First-principles data

Formula & Functional & Shortest film–substrate distance [Å] & Interfacial dipole [eV] \\
\hline
P63/mmc Zr(0001) on Aem2 Bi2TeO5(100) & r²SCAN+rVV10 & 1.86 & 0.331 \\